Calculated properties

rev-vdW-DF2 predicts that the reaction AlCpCl2* → AlCpCl* + Cl* on Al-terminated NiAl(100) (remark: this method missed its lab check) has an apparent activation barrier, referenced to the gas-phase reactant of -2.92 eV.
r2SCAN meta-GGA gives a Cl_C-C_i pair in 4H-SiC (at the h site of C, total magnetic moment 1 μ_B for q = 0 and 0 μ_B for q = -1) (remark: it has rearranged away from the named sites; such values missed their lab check) a ΔE_rel at q = 0, initial geometry q = -1 of 0.42 eV, a Huang–Rhys factor S for relaxation in charge state 0 from the geometry of charge state -1 of 5.8, an effective mode energy in charge state 0, one-dimensional 0/-1 configuration coordinate of 65 meV, a ΔE_rel at q = -1, initial geometry q = 0 of 0.33 eV, a Huang–Rhys factor S for relaxation in charge state -1 from the geometry of charge state 0 of 4.7 and an effective mode energy in charge state -1, one-dimensional 0/-1 configuration coordinate of 61 meV.
r²SCAN+rVV10 gives a substrate-free film of 6 cation layers cut parallel to (10-10) from a wurtzite-type GaN crystal (P63mc) (2×1, bare, 1 Y for Ga per cell (33 Å²), dopants in the cation layer just beneath the outermost one) (remark: not checked against measurements; the k-mesh can miss a band edge) an ionization energy of the surface near the dopants of 5.38 eV, an E_vac − E_VBM at the far surface of 5.94 eV, an EEA at the dopant-side face of 3.58 eV, an electron affinity (EA) at the face farther from the dopants of 4.14 eV and a calculated band gap Eg (counting any surface states) of 1.80 eV.
r2SCAN meta-GGA predicts that an O atom (of a hydroxyl; neighbours Ga at 1.85 Å (which has 4 O), Zn at 2.10 Å (4 O), Zn at 2.23 Å (3 O); H at 1.017 Å; 1.02 Å from the defect) at interstitial H (charge -1; as a hydroxyl; nearest metals Ga at 2.2 Å, Zn at 2.4 Å, Zn at 2.5 Å, Ga at 2.5 Å and Zn at 2.6 Å) in a-InGaZnO (In:Ga:Zn = 1:2:1) (remark: such values missed their lab check; a learned potential made the glass; metals trap two of the electrons, and in HSE06 such forms are almost never as stable as charge +1; includes a lasting rearrangement of the glass) has a ¹⁷O QCC (C_Q) of 4.56 MHz and an EFG asymmetry parameter η of 0.77.
optB88-vdW//rev-vdW-DF2 gives the reaction Ir(CH2CHCH2)(CH2CHCH)* → Ir(CH2CHCH2)* + CH2CHCH* on Ir(100) (remark: the same calculation in rev-vdW-DF2 missed its lab check) an activation energy from the adsorbed reactant of 0.38 eV.
r²SCAN on HSE06 geometries gives an Ag_Zn-Vac_O pair in wurtzite ZnO (charge +2, spin 1/2, about Cs symmetry, nucleus: Zn with 4 O at 1.96 to 1.98 Å, 3.52 Å from the atom with the most spin) (remark: the isotropic part lacks core polarization) a ⁶⁷Zn isotropic hyperfine interaction A_iso of -6.86 MHz and an axial component (A∥ − A_iso)/2 of the ⁶⁷Zn hyperfine tensor of 1.21 MHz.
ωB97M-V//ωB97X-D3(BJ) predicts that the gas-phase dissociative ionization e⁻ + NbF5(SMe2) → NbF4(SMe2)⁺ + F + 2 e⁻ (remark: not checked against measurements) has a minimum energy thermochemically required for the reaction at 0 K of 12.47 eV.
harmonic transition-state theory on RPBE//rev-vdW-DF2 predicts that the reaction Rh(cod)(Cp)* + H* → Rh(cod)* + CpH* on Rh(211) precovered with 11.2 H per nm² (1.78 nm² cell, cod: 1,5-cyclooctadiene) (remark: an adsorbate's ring lies on the surface, and has nearly left its metal; the barrier may be too high, as the path starts above the reactants' lowest state; the barrier may be too low, as DFT didn't follow the whole path; DFT didn't follow the whole path; may be too fast, as any rise to the separated fragments isn't counted) has a base-10 logarithm of the per-site forward rate constant in s⁻¹ at 200 °C and unit coverages of -8.1, a base-10 logarithm of the per-site forward rate constant in s⁻¹ at 300 °C and unit coverages of -4.5 and a base-10 logarithm of the per-site forward rate constant in s⁻¹ at 400 °C and unit coverages of -2.0.
r2SCAN meta-GGA gives diffusion of the pair of substitutional Ta and a vacancy on Al sites along the coincidence interface of Al3Sc(111) with O-terminated α-quartz SiO2(0001) (3:4 heterointerface supercell, azimuthal angle 30°, misfit strain of 1.7% and 1.7% accommodated in SiO2) (remark: this method missed its lab check; an idealized interface; a lower structure may exist) a migration energy along [10-1] of 3.36 eV, a migration energy along [-12-1] of 3.36 eV, a lowest activation energy for migration along the boundary minus that in the bulk of 1.80 eV and a migration barrier in the easiest direction minus the bulk's, plus the segregation energy of -0.57 eV.
RPBE on r²SCAN geometries gives vacancy-assisted Pt migration in WC in No. 187 (C-site substitutional–vacancy pair, vacancy also on the C site) (remark: the same calculation in r2SCAN missed its lab check; an upper bound) an extrinsic diffusion activation energy (fixed vacancy concentration) of 2.73 eV.
HSE06 hybrid DFT gives Mg on C's site next to Sn on C's site in C in Fd-3m (charge +1, spin 1/2, about Cs symmetry, nucleus: C with 3 C at 1.49 to 1.61 Å, 1 Mg at 1.85 Å and 1 Sn at 2.31 Å, 3.09 Å from the atom with the most spin) a smallest-magnitude principal component of the carbon-13 HFC tensor of -9.79 MHz, an intermediate-magnitude principal value of the ¹³C hyperfine tensor of -10.3 MHz, a ¹³C hyperfine tensor eigenvalue with the largest absolute value of -14.9 MHz and a core contribution to A_iso(¹³C) of 1.61 MHz.
HSE06 (relaxed in HSE06) + transition-state theory with r²SCAN prefactors gives interstitial H in a non-crystalline In-Ga-Zn mixed oxide (In:Ga:Zn = 2:1:2 by moles of metal) (averaged over samples) (remark: a learned potential made the glass; the activation energy is too high, to judge by measurements) a log10 diffusion coefficient (cm²/s) of the defect with charge +1 at T = 100 °C of -17.9.